hexagonal NbN(10-10)/cubic CuI(110) interface by r²SCAN+rVV10 (remark: this method failed a lab check: work of separation) -> work of separation 0.631 J/m²
GaAs(110)/Cu3VSe4(110) interface by r²SCAN+rVV10 -> work of separation 0.811 J/m², shortest distance across 2.29 Å, interface dipole 0.225 eV
NbRuSb(110)/TaRuSb(110) interface by r²SCAN+rVV10 -> work of separation 4.55 J/m², shortest distance across 2.65 Å, interface dipole -0.109 eV
BaSnO3(110)/ScNbO4(110) interface by r²SCAN+rVV10 -> work of separation 1.68 J/m², shortest distance across 1.90 Å, interface dipole -0.248 eV
bcc W(110)/SrGa4O7(001) interface by r²SCAN+rVV10 (remark: this method failed a lab check: work of separation) -> work of separation 2.21 J/m²
tetragonal ZrO2(001)/Ca3WO6(001) interface by r²SCAN+rVV10 -> work of separation 1.88 J/m², shortest distance across 2.03 Å, interface dipole 1.92 eV
Tm(10-10)/KF(100) interface by r²SCAN+rVV10 (remark: this method failed a lab check: work of separation) -> work of separation 0.505 J/m²
R-3m KErS2(10-14) on C2/c Ta2O5(100) by r²SCAN+rVV10 -> work of separation 0.700 J/m², shortest distance across 2.32 Å, interface dipole -0.828 eV
P2/c MgWO4(010) on P-3c1 Mg4Ta2O9(0001) by r²SCAN+rVV10 -> work of separation 1.08 J/m², shortest distance across 2.01 Å, interface dipole 0.758 eV
CaO(100)/Sr4P2O(001) interface by r²SCAN+rVV10 -> work of separation 0.633 J/m², shortest distance across 2.55 Å, interface dipole -1.06 eV
Ag(110)/Mo3Te4(01-12) interface by r²SCAN+rVV10 -> work of separation 1.05 J/m², shortest distance across 2.71 Å, contact potential -1.03 eV
Ti(0001)/MgO(100) interface, coincidence cell 2 by r²SCAN+rVV10 (remark: this method failed a lab check: work of separation) -> work of separation 1.35 J/m²
Ag(111)/Hf5Te4(110) interface by r²SCAN+rVV10 -> work of separation 1.30 J/m², shortest distance across 2.89 Å, contact potential 1.04 eV
AlN(10-10)/MgO(100) interface by r²SCAN+rVV10 -> work of separation 1.42 J/m², shortest distance across 1.86 Å, interface dipole 1.77 eV
F-43m AlP(110) on P-3m1 Ho2O2Se(01-11) by r²SCAN+rVV10 -> work of separation 1.06 J/m², shortest distance across 1.84 Å, interface dipole 1.60 eV
rhombohedral Ga2O3(01-12)/hexagonal GaN(11-20) interface by r²SCAN+rVV10 -> work of separation 3.06 J/m², shortest distance across 1.90 Å, interface dipole -0.145 eV
SrF2(110)/ThO2(110) interface, coincidence cell 2 by r²SCAN+rVV10 -> work of separation 2.07 J/m², shortest distance across 2.51 Å, interface dipole -0.231 eV
SrHfO3(010)/MgO(100) interface by r²SCAN+rVV10 -> work of separation 2.14 J/m², shortest distance across 2.10 Å, interface dipole 0.222 eV
Fe(110)/CaZrO3(001) interface, coincidence cell 2 by r²SCAN+rVV10 (remark: this method failed a lab check: work of separation) -> work of separation 1.69 J/m²
BaF2(110)/CuCrO2(1-102) interface by r²SCAN+rVV10 -> work of separation 0.936 J/m², shortest distance across 1.96 Å, interface dipole -0.905 eV
CaWO4(001)/Y2MoO6(010) interface by r²SCAN+rVV10 -> work of separation 1.84 J/m², shortest distance across 2.23 Å, interface dipole 0.0595 eV
SrNiF6(11-20)/InGaSb2(001) [zincblende (100)] interface by r²SCAN+rVV10 -> work of separation 1.54 J/m², shortest distance across 1.85 Å, interface dipole 3.08 eV
perovskite CaSnO3(100)/rhombohedral LaAlO3(10-14) interface by r²SCAN+rVV10 -> work of separation 3.43 J/m², shortest distance across 1.93 Å, interface dipole 0.156 eV
FeRh(110)/4H SiC(10-10) interface by r²SCAN+rVV10 (remark: this method failed a lab check: work of separation) -> work of separation 3.47 J/m²